Relaxed structures from a DFT study of PCH3 adsorbed on Al/Cu-terminated η2-CuAl(001) (axes b < c < a)

They can include metastable forms and reference structures, such as a clean host or a free molecule. Learned potentials proposed many of the starting structures, and made any amorphous part.

A slab (Al60CCu55H3P), relaxed in rev-vdW-DF2 with the first 80 atoms held:
120
Lattice="11.861 0 0 -5.7262 10.3872 0 0 0 27.5" pbc="T T F"
Al 3.222 1.439 6
Cu 5.719 1.651 6.026
Al -0.295 3.516 6
Cu 2.202 3.728 6.026
Al 8.048 5.594 6
Cu -1.315 5.806 6.026
Al 4.531 7.671 6
Cu 7.028 7.883 6.026
Al 1.013 9.749 6
Cu 3.511 9.961 6.026
Al 8.217 1.863 6.053
Al 4.699 3.94 6.053
Al 1.182 6.018 6.053
Al -2.335 8.095 6.053
Al 6.008 10.173 6.053
Cu 1.074 1.818 7.314
Cu 9.417 3.895 7.314
Cu 5.9 5.973 7.314
Cu 2.382 8.05 7.314
Cu -1.135 10.128 7.314
Cu 10.333 1.429 7.399
Cu 6.815 3.507 7.399
Cu 3.298 5.584 7.399
Cu -0.219 7.662 7.399
Cu -3.737 9.739 7.399
Al 5.745 1.694 8.638
Al 2.228 3.772 8.638
Al -1.29 5.849 8.638
Al 7.054 7.926 8.638
Al 3.536 10.004 8.638
Al 2.954 0.985 8.86
Al -0.563 3.063 8.86
Al 7.78 5.14 8.86
Al 4.263 7.217 8.86
Al 0.745 9.295 8.86
Al 0.163 0.276 9.083
Al 8.507 2.353 9.083
Al 4.989 4.431 9.083
Al 1.472 6.508 9.083
Al -2.046 8.586 9.083
Cu 7.436 0.541 10.321
Cu 3.919 2.618 10.321
Cu 0.401 4.696 10.321
Cu -3.116 6.773 10.321
Cu 5.227 8.851 10.321
Cu 4.834 0.152 10.406
Cu 1.317 2.229 10.406
Cu -2.201 4.307 10.406
Cu 6.143 6.384 10.406
Cu 2.625 8.462 10.406
Al 9.552 0.107 11.668
Cu 0.189 0.319 11.694
Al 2.686 0.531 11.72
Al 6.035 2.185 11.668
Cu 8.532 2.397 11.694
Al -0.832 2.608 11.72
Al 2.517 4.262 11.668
Cu 5.015 4.474 11.694
Al 7.512 4.686 11.72
Al -1 6.34 11.668
Cu 1.497 6.551 11.694
Al 3.995 6.763 11.72
Al -4.518 8.417 11.668
Cu -2.02 8.629 11.694
Al 0.477 8.841 11.72
Cu 7.404 0.486 12.982
Cu 3.886 2.564 12.982
Cu 0.369 4.641 12.982
Cu -3.148 6.718 12.982
Cu 5.195 8.796 12.982
Cu 4.802 0.097 13.067
Cu 1.284 2.175 13.067
Cu -2.233 4.252 13.067
Cu 6.111 6.33 13.067
Cu 2.593 8.407 13.067
Al 0.214 0.362 14.305
Al 8.557 2.44 14.305
Al 5.04 4.517 14.305
Al 1.523 6.595 14.305
Al -1.995 8.672 14.305
Al 5.777 1.748 14.543
Al 2.273 3.847 14.525
Al -1.213 5.855 14.538
Al 7.022 7.997 14.538
Al 3.58 10.08 14.525
Al 7.78 5.141 14.727
Al 2.979 1.037 14.751
Al -0.502 3.085 14.763
Al 4.253 7.282 14.763
Al 0.778 9.342 14.751
Cu -2.921 7.104 15.81
Cu -0.327 7.527 16.02
Cu -3.802 9.579 16.02
Cu 10.239 1.291 16.082
Cu 6.722 3.348 16.094
Cu 3.222 5.435 16.082
Cu 7.669 0.958 16.195
Cu 4.172 3.023 16.195
Cu 0.664 5.144 16.233
Cu 5.494 9.297 16.233
Al 0.582 0.969 17.13
Al 8.938 3.088 17.132
Al 5.425 5.163 17.132
Al 1.876 7.209 17.13
Cu 7.881 5.31 17.242
Cu 3.037 1.049 17.269
Al 5.462 1.215 17.293
Cu -0.483 3.236 17.279
Al 1.994 3.341 17.296
Cu 4.376 7.371 17.279
Cu 0.761 9.398 17.269
Al 3.272 9.592 17.296
Al -1.501 5.549 17.406
Al 6.893 7.596 17.406
Al -1.795 9.009 17.447
P -2.912 7.116 18.728
C -3.031 6.904 20.585
H 8.323 5.959 20.82
H -2.021 6.893 21.017
H -3.602 7.739 21.014

A slab (Al60CCu55H3P), relaxed in rev-vdW-DF2 with the first 80 atoms held:
120
Lattice="11.861 0 0 -5.7262 10.3872 0 0 0 27.5" pbc="T T F"
Al 3.222 1.439 6
Cu 5.719 1.651 6.026
Al -0.295 3.516 6
Cu 2.202 3.728 6.026
Al 8.048 5.594 6
Cu -1.315 5.806 6.026
Al 4.531 7.671 6
Cu 7.028 7.883 6.026
Al 1.013 9.749 6
Cu 3.511 9.961 6.026
Al 8.217 1.863 6.053
Al 4.699 3.94 6.053
Al 1.182 6.018 6.053
Al -2.335 8.095 6.053
Al 6.008 10.173 6.053
Cu 1.074 1.818 7.314
Cu 9.417 3.895 7.314
Cu 5.9 5.973 7.314
Cu 2.382 8.05 7.314
Cu -1.135 10.128 7.314
Cu 10.333 1.429 7.399
Cu 6.815 3.507 7.399
Cu 3.298 5.584 7.399
Cu -0.219 7.662 7.399
Cu -3.737 9.739 7.399
Al 5.745 1.694 8.638
Al 2.228 3.772 8.638
Al -1.29 5.849 8.638
Al 7.054 7.926 8.638
Al 3.536 10.004 8.638
Al 2.954 0.985 8.86
Al -0.563 3.063 8.86
Al 7.78 5.14 8.86
Al 4.263 7.217 8.86
Al 0.745 9.295 8.86
Al 0.163 0.276 9.083
Al 8.507 2.353 9.083
Al 4.989 4.431 9.083
Al 1.472 6.508 9.083
Al -2.046 8.586 9.083
Cu 7.436 0.541 10.321
Cu 3.919 2.618 10.321
Cu 0.401 4.696 10.321
Cu -3.116 6.773 10.321
Cu 5.227 8.851 10.321
Cu 4.834 0.152 10.406
Cu 1.317 2.229 10.406
Cu -2.201 4.307 10.406
Cu 6.143 6.384 10.406
Cu 2.625 8.462 10.406
Al 9.552 0.107 11.668
Cu 0.189 0.319 11.694
Al 2.686 0.531 11.72
Al 6.035 2.185 11.668
Cu 8.532 2.397 11.694
Al -0.832 2.608 11.72
Al 2.517 4.262 11.668
Cu 5.015 4.474 11.694
Al 7.512 4.686 11.72
Al -1 6.34 11.668
Cu 1.497 6.551 11.694
Al 3.995 6.763 11.72
Al -4.518 8.417 11.668
Cu -2.02 8.629 11.694
Al 0.477 8.841 11.72
Cu 7.404 0.486 12.982
Cu 3.886 2.564 12.982
Cu 0.369 4.641 12.982
Cu -3.148 6.718 12.982
Cu 5.195 8.796 12.982
Cu 4.802 0.097 13.067
Cu 1.284 2.175 13.067
Cu -2.233 4.252 13.067
Cu 6.111 6.33 13.067
Cu 2.593 8.407 13.067
Al 0.214 0.362 14.305
Al 8.557 2.44 14.305
Al 5.04 4.517 14.305
Al 1.523 6.595 14.305
Al -1.995 8.672 14.305
Al 5.713 1.764 14.538
Al 2.272 3.847 14.525
Al -1.258 5.903 14.543
Al 7.099 8.001 14.525
Al 3.613 10.01 14.538
Al 0.746 9.296 14.727
Al 2.944 1.05 14.763
Al -0.53 3.11 14.751
Al 7.806 5.192 14.751
Al 4.324 7.24 14.763
Cu 7.631 0.872 15.81
Cu 10.225 1.295 16.02
Cu 6.75 3.347 16.02
Cu 3.204 5.445 16.082
Cu -0.313 7.503 16.094
Cu -3.813 9.59 16.082
Cu 4.185 3.064 16.233
Cu 0.634 5.113 16.195
Cu -2.863 7.178 16.195
Cu 5.49 9.299 16.233
Al 0.568 0.977 17.13
Al 5.408 5.123 17.13
Al 1.903 7.243 17.132
Al -1.61 9.318 17.132
Cu 0.846 9.464 17.242
Cu 3.067 1.139 17.279
Cu -0.548 3.166 17.269
Al 1.964 3.359 17.296
Cu 7.863 5.203 17.269
Al -1.573 5.37 17.294
Cu 4.343 7.39 17.279
Al 6.82 7.496 17.296
Al 5.584 1.364 17.407
Al 8.757 2.776 17.448
Al 3.325 9.703 17.405
P 7.639 0.883 18.728
C 7.516 0.669 20.585
H 1.224 10.145 20.818
H 8.524 0.591 21.013
H 7.002 1.538 21.02

A slab (Al60CCu55H3P), relaxed in rev-vdW-DF2 with the first 80 atoms held:
120
Lattice="11.861 0 0 -5.7262 10.3872 0 0 0 27.5" pbc="T T F"
Al 3.222 1.439 6
Cu 5.719 1.651 6.026
Al -0.295 3.516 6
Cu 2.202 3.728 6.026
Al 8.048 5.594 6
Cu -1.315 5.806 6.026
Al 4.531 7.671 6
Cu 7.028 7.883 6.026
Al 1.013 9.749 6
Cu 3.511 9.961 6.026
Al 8.217 1.863 6.053
Al 4.699 3.94 6.053
Al 1.182 6.018 6.053
Al -2.335 8.095 6.053
Al 6.008 10.173 6.053
Cu 1.074 1.818 7.314
Cu 9.417 3.895 7.314
Cu 5.9 5.973 7.314
Cu 2.382 8.05 7.314
Cu -1.135 10.128 7.314
Cu 10.333 1.429 7.399
Cu 6.815 3.507 7.399
Cu 3.298 5.584 7.399
Cu -0.219 7.662 7.399
Cu -3.737 9.739 7.399
Al 5.745 1.694 8.638
Al 2.228 3.772 8.638
Al -1.29 5.849 8.638
Al 7.054 7.926 8.638
Al 3.536 10.004 8.638
Al 2.954 0.985 8.86
Al -0.563 3.063 8.86
Al 7.78 5.14 8.86
Al 4.263 7.217 8.86
Al 0.745 9.295 8.86
Al 0.163 0.276 9.083
Al 8.507 2.353 9.083
Al 4.989 4.431 9.083
Al 1.472 6.508 9.083
Al -2.046 8.586 9.083
Cu 7.436 0.541 10.321
Cu 3.919 2.618 10.321
Cu 0.401 4.696 10.321
Cu -3.116 6.773 10.321
Cu 5.227 8.851 10.321
Cu 4.834 0.152 10.406
Cu 1.317 2.229 10.406
Cu -2.201 4.307 10.406
Cu 6.143 6.384 10.406
Cu 2.625 8.462 10.406
Al 9.552 0.107 11.668
Cu 0.189 0.319 11.694
Al 2.686 0.531 11.72
Al 6.035 2.185 11.668
Cu 8.532 2.397 11.694
Al -0.832 2.608 11.72
Al 2.517 4.262 11.668
Cu 5.015 4.474 11.694
Al 7.512 4.686 11.72
Al -1 6.34 11.668
Cu 1.497 6.551 11.694
Al 3.995 6.763 11.72
Al -4.518 8.417 11.668
Cu -2.02 8.629 11.694
Al 0.477 8.841 11.72
Cu 7.404 0.486 12.982
Cu 3.886 2.564 12.982
Cu 0.369 4.641 12.982
Cu -3.148 6.718 12.982
Cu 5.195 8.796 12.982
Cu 4.802 0.097 13.067
Cu 1.284 2.175 13.067
Cu -2.233 4.252 13.067
Cu 6.111 6.33 13.067
Cu 2.593 8.407 13.067
Al 0.214 0.362 14.305
Al 8.557 2.44 14.305
Al 5.04 4.517 14.305
Al 1.523 6.595 14.305
Al -1.995 8.672 14.305
Al 5.778 1.75 14.53
Al 2.247 3.855 14.524
Al -1.238 5.904 14.519
Al 7.077 7.998 14.519
Al 3.6 10.061 14.524
Al 3.006 1.036 14.813
Al -0.533 3.105 14.753
Al 7.816 5.201 14.754
Al 4.285 7.265 14.753
Al 0.765 9.365 14.812
Cu 6.754 3.402 16.044
Cu -0.301 7.517 16.036
Cu -3.824 9.597 16.036
Cu 7.704 0.956 16.116
Cu 10.263 1.284 16.085
Cu 4.153 3.053 16.116
Cu 3.205 5.452 16.085
Cu -2.902 7.136 16.115
Cu 0.664 5.131 16.203
Cu 5.481 9.29 16.203
Al 0.623 0.97 17.148
Al 8.934 3.048 17.144
Al 5.392 5.14 17.145
Al 1.857 7.246 17.148
Al 5.696 1.609 17.34
Cu -0.45 3.201 17.262
Al 2.032 3.367 17.329
Cu 7.862 5.279 17.287
Al -1.516 5.46 17.314
Cu 4.329 7.384 17.263
Al 6.822 7.541 17.314
Al -1.807 8.989 17.26
Al 3.276 9.637 17.329
Cu 3.124 1.083 17.362
Cu 0.747 9.491 17.362
P 4.786 0.084 18.833
C 4.807 0.164 20.694
H 4.443 1.148 21.018
H 5.832 0.007 21.054
H -1.575 9.767 21.094

A slab (Al60CCu55H3P), relaxed in rev-vdW-DF2 with the first 80 atoms held:
120
Lattice="11.861 0 0 -5.7262 10.3872 0 0 0 27.5" pbc="T T F"
Al 3.222 1.439 6
Cu 5.719 1.651 6.026
Al -0.295 3.516 6
Cu 2.202 3.728 6.026
Al 8.048 5.594 6
Cu -1.315 5.806 6.026
Al 4.531 7.671 6
Cu 7.028 7.883 6.026
Al 1.013 9.749 6
Cu 3.511 9.961 6.026
Al 8.217 1.863 6.053
Al 4.699 3.94 6.053
Al 1.182 6.018 6.053
Al -2.335 8.095 6.053
Al 6.008 10.173 6.053
Cu 1.074 1.818 7.314
Cu 9.417 3.895 7.314
Cu 5.9 5.973 7.314
Cu 2.382 8.05 7.314
Cu -1.135 10.128 7.314
Cu 10.333 1.429 7.399
Cu 6.815 3.507 7.399
Cu 3.298 5.584 7.399
Cu -0.219 7.662 7.399
Cu -3.737 9.739 7.399
Al 5.745 1.694 8.638
Al 2.228 3.772 8.638
Al -1.29 5.849 8.638
Al 7.054 7.926 8.638
Al 3.536 10.004 8.638
Al 2.954 0.985 8.86
Al -0.563 3.063 8.86
Al 7.78 5.14 8.86
Al 4.263 7.217 8.86
Al 0.745 9.295 8.86
Al 0.163 0.276 9.083
Al 8.507 2.353 9.083
Al 4.989 4.431 9.083
Al 1.472 6.508 9.083
Al -2.046 8.586 9.083
Cu 7.436 0.541 10.321
Cu 3.919 2.618 10.321
Cu 0.401 4.696 10.321
Cu -3.116 6.773 10.321
Cu 5.227 8.851 10.321
Cu 4.834 0.152 10.406
Cu 1.317 2.229 10.406
Cu -2.201 4.307 10.406
Cu 6.143 6.384 10.406
Cu 2.625 8.462 10.406
Al 9.552 0.107 11.668
Cu 0.189 0.319 11.694
Al 2.686 0.531 11.72
Al 6.035 2.185 11.668
Cu 8.532 2.397 11.694
Al -0.832 2.608 11.72
Al 2.517 4.262 11.668
Cu 5.015 4.474 11.694
Al 7.512 4.686 11.72
Al -1 6.34 11.668
Cu 1.497 6.551 11.694
Al 3.995 6.763 11.72
Al -4.518 8.417 11.668
Cu -2.02 8.629 11.694
Al 0.477 8.841 11.72
Cu 7.404 0.486 12.982
Cu 3.886 2.564 12.982
Cu 0.369 4.641 12.982
Cu -3.148 6.718 12.982
Cu 5.195 8.796 12.982
Cu 4.802 0.097 13.067
Cu 1.284 2.175 13.067
Cu -2.233 4.252 13.067
Cu 6.111 6.33 13.067
Cu 2.593 8.407 13.067
Al 0.214 0.362 14.305
Al 8.557 2.44 14.305
Al 5.04 4.517 14.305
Al 1.523 6.595 14.305
Al -1.995 8.672 14.305
Al 5.797 1.761 14.526
Al -1.256 5.927 14.526
Al 7.106 7.998 14.527
Al 3.573 10.084 14.527
Al 2.226 3.77 14.564
Al 3.009 0.999 14.747
Al -0.578 3.118 14.747
Al 7.795 5.189 14.764
Al 4.319 7.313 14.781
Al 0.781 9.332 14.764
Cu 3.233 5.474 15.814
Cu 10.264 1.288 16.087
Cu 4.146 3.038 16.089
Cu 6.701 3.367 16.117
Cu 0.659 5.097 16.088
Cu -0.287 7.494 16.116
Cu -3.828 9.611 16.087
Cu 7.69 0.963 16.186
Cu -2.87 7.2 16.186
Cu 5.484 9.287 16.206
Al 0.611 1.034 17.15
Al 8.942 3.072 17.11
Al -1.627 9.314 17.11
Cu 3.038 1.196 17.266
Al 5.506 1.312 17.302
Cu -0.42 3.237 17.266
Cu 7.825 5.27 17.282
Al -1.509 5.456 17.302
Cu 4.325 7.324 17.301
Al 6.782 7.471 17.271
Cu 0.837 9.397 17.282
Al 3.268 9.546 17.271
Al 5.268 5.029 17.358
Al 1.861 7.041 17.356
Al 2.13 3.606 17.548
P 3.24 5.489 18.784
C 3.309 5.617 20.652
H 3.853 6.528 20.936
H 3.828 4.74 21.064
H 2.289 5.661 21.058
